| crystal | space group | case | method | remark | result |
|---|---|---|---|---|---|
| RuCo2Ni2Si10 | R3m | - | r²SCAN | - | cell parameter a 3.775 Å; unit-cell parameter c 47.80 Å; ρ 5.211 g cm⁻³; mean nearest-neighbour distance 2.296 Å; minimum first-shell distance around Ru 2.378 Å; maximum distance from Ru to its first-shell neighbors 2.568 Å |
| Ti5Pt | Cmmm | +2% uniaxial strain along [010] | r²SCAN | - | average DOS within approximately ±0.2 eV of the Fermi level 1.118 states/eV per atom; elastic strain energy 2.513 meV atom⁻¹; applied uniaxial stress (σ > 0 for tension) 3.094 GPa |
| ordered CdS0.2Se0.2Te0.6 | R3m | R3m order with 21% unlike pairs | vdW-DF | doubtful: it includes the strain energy of another functional's geometry | total energy with respect to the R3m configuration with 14% unlike-atom pairs 0.464 meV atom⁻¹ |
| CoNiSi2 | P21/m | - | GGA-PBEsol | - | magnetic moment per atom 0.1 μB per atom |
| Mg4CdHgS6 | P1 | on the lattice of Mg4CdHgSe6 | HSE | doubtful | hole effective mass (harmonic mean over directions) 0.617 mₑ |
| Ba5Ga | P4/mmm | - | optPBE-vdW | - | E_form -0.1 eV atom⁻¹ |
| Be2CuScTe4 | I-42m | - | GGA-PBEsol | - | C13 48.12 GPa; C33 91.08 GPa; C44 16.33 GPa; Poisson's ratio (Hill) 0.363; aggregate compressional wave velocity V_P 3.841 km s⁻¹; polycrystalline transverse sound velocity 1.779 km s⁻¹ |
| VRu7 | Fm-3m | - | MACE-MPA-0 (machine-learned potential) | - | aggregate compressional wave velocity V_P 6.820 km s⁻¹; polycrystalline transverse sound velocity 3.870 km s⁻¹; Debye temperature from elastic constants 531.7 K |